Simulation summary

formula, space group, theory, result
SrCa2LaIn4, R-3m, r²SCAN, absolute value of eQV_zz/h at the calcium nucleus 0.225 MHz; Ca NQR frequency ν_NQR (highest line) 0.048 MHz; electric field gradient (EFG) V_zz at lanthanum nuclei -2.79 ×10²¹ V/m²; η_Q(La) 0.00; absolute value of eQV_zz/h at the lanthanum nucleus 13.9 MHz; La NQR frequency ν_NQR (highest line) 2.98 MHz
MnInF₆, "P1̄, No. 2", r2SCAN+U, absolute value of eQV_zz/h at the indium nucleus 207 MHz; In NQR frequency ν_NQR (highest line) 34.5 MHz
Zr₂CoAs, "P2₁/m, No. 11", r²SCAN, absolute value of eQV_zz/h at the arsenic nucleus 7.17 MHz; As NQR frequency ν_NQR (highest line) 3.73 MHz
AuSbAs2, C2/m, r²SCAN, absolute value of eQV_zz/h at the arsenic nucleus 45.4 MHz; As NQR frequency ν_NQR (highest line) 23.9 MHz
Cs₆Au₃H₂Br, "C2/m, No. 12", r2SCAN+rVV10, absolute value of eQV_zz/h at the bromine nucleus 9.12 MHz; Br NQR frequency ν_NQR (highest line) 4.67 MHz
KScSe₄, "P4/nbm, No. 125", r2SCAN+rVV10, absolute value of eQV_zz/h at the scandium nucleus 6.37 MHz; Sc NQR frequency ν_NQR (highest line) 1.36 MHz; electric field gradient (EFG) V_zz at selenium nuclei 52.2 ×10²¹ V/m²; η_Q(Se) 0.19
ScZr₂Te₄, "C2/m, No. 12", r2SCAN+rVV10, absolute value of eQV_zz/h at the zirconium nucleus 18.5 MHz; Zr NQR frequency ν_NQR (highest line) 5.49 MHz
NaLiSnSe₂, "C2/m, No. 12", r2SCAN+rVV10, absolute value of eQV_zz/h at the lithium nucleus 0.039 MHz; Li NQR frequency ν_NQR (highest line) 0.020 MHz; electric field gradient (EFG) V_zz at tin nuclei -14.7 ×10²¹ V/m²; η_Q(Sn) 0.16
Cs₂BaI₂Cl₂, "I4/mmm, No. 139", r2SCAN+rVV10, absolute value of eQV_zz/h at the barium nucleus 31.1 MHz; Ba NQR frequency ν_NQR (highest line) 15.5 MHz; electric field gradient (EFG) V_zz at iodine nuclei 0.42 ×10²¹ V/m²; η_Q(I) 0.00; absolute value of eQV_zz/h at the iodine nucleus 6.97 MHz; I NQR frequency ν_NQR (highest line) 2.09 MHz
Pt9Zn2In, P4/mmm, r²SCAN, absolute value of eQV_zz/h at the indium nucleus 25.9 MHz; In NQR frequency ν_NQR (highest line) 4.32 MHz
Cr2Pd8Ge, Immm, r²SCAN, absolute value of eQV_zz/h at the germanium nucleus 44.5 MHz; Ge NQR frequency ν_NQR (highest line) 7.35 MHz
Mg₄NiSb, "Immm, No. 71", r²SCAN, absolute value of eQV_zz/h at the antimony nucleus 167 MHz; Sb NQR frequency ν_NQR (highest line) 47.9 MHz
Ca₂Ag₃InSn₄, "P4̄m2, No. 115", r²SCAN, absolute value of eQV_zz/h at the indium nucleus 84.4 MHz; In NQR frequency ν_NQR (highest line) 14.1 MHz
La₂CuAl₃, "P6₃/mmc, No. 194", r²SCAN, absolute value of eQV_zz/h at the copper nucleus 2.09 MHz; Cu NQR frequency ν_NQR (highest line) 1.04 MHz; electric field gradient (EFG) V_zz at aluminum nuclei 1.51 ×10²¹ V/m²; η_Q(Al) 0.00; absolute value of eQV_zz/h at the aluminum nucleus 5.34 MHz; Al NQR frequency ν_NQR (highest line) 1.60 MHz
Ca₂CoWO₆, "P2₁/c, No. 14", r2SCAN+U, absolute value of eQV_zz/h at the cobalt nucleus 102 MHz; Co NQR frequency ν_NQR (highest line) 21.6 MHz; electric field gradient (EFG) V_zz at tungsten nuclei -3.54 ×10²¹ V/m²; η_Q(W) 0.68
TiPdPt₄, "Cmmm, No. 65", r²SCAN, absolute value of eQV_zz/h at the palladium nucleus 118 MHz; Pd NQR frequency ν_NQR (highest line) 34.8 MHz